Simulation summary

| compound | space group | system | experiment | theory | remark | result |
|---|---|---|---|---|---|---|
| AlSbNP | P3m1 | - | - | rev-vdW-DF2 | - | volume 19.5 Å³/atom |
| wurtzite indium mononitride | P6_3mc, hexagonal | - | bulk modulus = 126 GPa (wurtzite) | DFT (PBE) | - | bulk modulus 122 GPa |
| tetragonal WHf2C3 | I4/mmm, tetragonal | - | - | MACE-MPA-0 (machine-learned potential) | - | bulk modulus 330 GPa |
| monoclinic ZnMn2S3 | C2/m, monoclinic | C2/m configuration | - | vdW-DF2 | not the ground state; doubtful: it includes the strain energy of another functional's geometry | energy of formation -0.62 eV/atom |
| orthorhombic AlGa2InSb4 | Pmm2, orthorhombic | pressure: 4 GPa | - | DFT (r2SCAN) | - | longest distance from Ga to its first shell of neighbours 2.617 Å; change in volume -6.462 % |
| orthorhombic Ni3Pd | Pmmm, orthorhombic | - | - | DFT (PBE) | - | volume 12.1 Å³/atom |
| cubic MnAl2 | Fm-3m, cubic | - | - | vdW-DF-cx | - | net moment 0.89 μB/atom |
| TiSnS4 | P-3m1 | at 2 GPa | - | PBE+D3(BJ) | - | volume 19.4 Å³/atom |
| CsRbAu2 | Fm-3m | - | - | rev-vdW-DF2 | - | bulk modulus 15 GPa |
| monoclinic Ti3NbO8 | C2/m, monoclinic | - | - | GFN1-xTB (tight binding) | - | volume 9.4 Å³/atom |
| rhombohedral Zn2SSe | R3m, rhombohedral | +2.25% strain along [1-100], no Poisson relaxation | - | GLLB-SC | - | computed band gap 2.30 eV |
| tetragonal HfIn2BaO6 | P4/mmm, tetragonal | - | - | hybrid DFT (HSE06) | - | computed smallest direct gap 3.083 eV |